We ran SG4 on a neutral vacancy on the indium sublattice in Zr4InSiC2 (P-6m2) (32-atom cell) and found that its density of states N(E) averaged over approximately EF ± 0.4 eV is 0.451 states/eV per atom.

When ZrSn3Te4S4 (P2/m) is calculated with DFT-LDA, the density of states N(E) averaged over approximately EF ± 0.4 eV is 0.328 states/eV per atom.

We ran r2SCAN meta-GGA on Li substituting for Pd in Sc4RhPd2In (R-3m) (1 in 8) and found that its density of states N(E) averaged over approximately EF ± 0.4 eV is 0.593 states/eV per atom.

We ran OFR2 on 1T-niobium(IV) telluride (P-3m1) and found that its density of states N(E) averaged over approximately EF ± 0.4 eV is 0.607 states/eV per atom.

We ran optB88-vdW on Ge substituting for Sb (5-fold site) in Ca2Rh4InSb3 (C222) (1 in 9) and found that its density of states N(E) averaged over approximately EF ± 0.4 eV is 0.588 states/eV per atom.

When tungsten substituting for platinum in Pt-Al compound Pt2Al3 (P-3m1) (1 in 18) is calculated with r2SCAN meta-GGA, the density of states N(E) averaged over approximately EF ± 0.4 eV is 0.281 states/eV per atom.

When ordered Hf0.5Ti0.5VGe (Cmcm) is calculated with DFT-LDA, the density of states N(E) averaged over approximately EF ± 0.4 eV is 0.656 states/eV per atom.

When tin substituting for scandium in AlB2-type scandium diboride (1 in 8) is calculated with r2SCAN meta-GGA, the density of states N(E) averaged over approximately EF ± 0.4 eV is 0.287 states/eV per atom.

When the Ag-Rh-Al-Cu compound AgRhAl4Cu4 (P4/m) is calculated with r2SCAN meta-GGA, the density of states N(E) averaged over approximately EF ± 0.4 eV is 0.224 states/eV per atom.

We ran r2SCAN meta-GGA on Pd8AgZn2 (Immm) and found that its density of states N(E) averaged over approximately EF ± 0.4 eV is 0.847 states/eV per atom.

We ran HSE12 on the Co-Ni-Cu-Al compound CoNiCuAl3 (P4mm) and found that its density of states N(E) averaged over approximately EF ± 0.4 eV is 0.235 states/eV per atom, its spin polarization near EF is -26.11 % and its largest single-site spin moment (m_max) is 1.473 Bohr magnetons.

When tantalum substituting for tungsten in ω-tungsten diboride (1 in 16) is calculated with HSE06 hybrid DFT, the density of states N(E) averaged over approximately EF ± 0.4 eV is 0.215 states/eV per atom.